Computed values

According to WC, Mo₃W₃Pt₂ in #155 has a volume of 15.5 Å³/atom.
According to r2SCAN+SOC, Sn₂PbSi in #156 (at 1.5 GPa) has a volume of 31.4 Å³/atom.
According to GGA-PBEsol, Hf2InN in P63/mmc (+1% biaxial strain in the (11-20) plane) has a volume of 16.6 Å³/atom.
At the PET-OMat-S (machine-learned potential) level, Al₃BP₃As in #25 shows a volume of 18.9 Å³/atom.
At the GGA-PBEsol level, Y₂AlN₃ in #71 shows a volume of 12.5 Å³/atom.
At the r2SCAN+D3(BJ)+SOC level, Ta₂NbMoC₃ in #160 shows a volume of 11.9 Å³/atom.
According to GGA-PBEsol, V₃Mo₃N₄ in #99 has a volume of 10.2 Å³/atom.
At the B3PW91 level, MgCN₂ in #166 shows a volume of 7.1 Å³/atom.
At the r²SCAN level, Sc5Co4Ni in P4/mmm shows a volume of 15.5 Å³/atom.
According to PET-OMat-S (machine-learned potential), YZnIn₂ in #123 has a volume of 22.9 Å³/atom.
According to r²SCAN, PdCuNiSn2 in P3m1 has a volume of 17.2 Å³/atom.
According to r²SCAN, Ga₅N₂AsSb₂ in #160 has a volume of 20.2 Å³/atom.